Formula, Space group, Method, Remark, Sr2Mg2SiSn–Sr2Mg2GaSn mixing energy (P21/m endmembers as reference) [meV per atom]
Sr4Mg4GaSiSn2, Pm, optB86b-vdW, doubtful: it includes the strain energy of another functional's geometry, -2.758